Calculated properties

DFT-HSE06 run on AgHg₂GaS₄ (#121), Cd_Ag, substituted fraction x = 1/4 finished: calculated largest E_g near the Fermi energy = 1.081 eV, calculated E_LUMO − E_HOMO = 0.000 eV
HISS run on Y₂Sc₃GaN₆(100) (#12), 20.6 Å thick film finished: calculated minimum direct band gap = 1.956 eV